Simulation summary

With r²SCAN+rVV10, we obtain for the band of the Si-O stretch of OH bonded to Si (mixed with the bend of OH bonded to Si; motion of the slab's own bonds; the lower in wavenumber of 2 such; 4 modes per cell) on Si0.5Ge0.5(100), with OH on each dimer's Si and H on its Ge, on alternate sides of the row (simulation cell of 1.2 nm²) (remark: one random arrangement of the alloy) a harmonic wavenumber (intensity-weighted mean) of 809 cm-1 and a harmonic wavenumber with D in place of H of 749 cm-1.